formula & case & theory & remark & result \\
\hline
α-cristobalite SiO$_2$(101) slab terminated by 4.9 single Si–OH groups per nm² of surface & etch step (*O)SiF3 + CHF3(g) → *OCHF2 + SiF4(g) (CHF3 breaking the last Si-O back bond; once the site has reacted with 2 HF), simulation cell of 1.63 nm² & r2SCAN+rVV10 & - & vacuum-referenced energy of the slab's highest occupied state after reaction and desorption of any volatile product -8.16 eV; bottom of the slab's unoccupied states relative to vacuum at the end of the step, with any evolved gas removed -1.49 eV; post-reaction outward dipole of the simulation cell minus that of the pre-reaction surface (any gas-phase product excluded) 0.07 e Å \\
slab of Si(111) whose top-layer atoms are each capped with one F & etch step (*Si)3SiF + MeOH(g) → (*Si)3Si(OCH3) + HF(g) (MeOH replacing F), simulation cell of 1.15 nm² & r2SCAN+rVV10 & its k-points omit Γ, so the gap may be too wide & E$_{HOMO}$ (slab, before reaction, vs. vacuum) -6.83 eV; slab LUMO energy vs. vacuum before the reaction step -5.54 eV; vacuum-referenced energy of the slab's highest occupied state after reaction and desorption of any volatile product -6.31 eV \\
amorphous Si$_3$N$_4$ surface with 4.3 F/nm² and 4.3 NH/nm² & etch step F2(g) → F (on a further H) + F (on a further N), with the surface's N-H parted, which frees HF (the first reaction of F2 near the Si-N back bond of (*N)SiF3; once the site has reacted with 2 HF), at a site with one Si that starts bonded to F at 1.57, F at 1.58, F at 1.58 and N at 1.67 Å, 1.16 nm² cell & r2SCAN+rVV10 & one patch of a glass that a learned potential made; one site of one small amorphous model; the surface is metastable, as it has a lower form & E$_{HOMO}$ (slab, before reaction, vs. vacuum) -6.19 eV; slab LUMO energy vs. vacuum before the reaction step -1.97 eV \\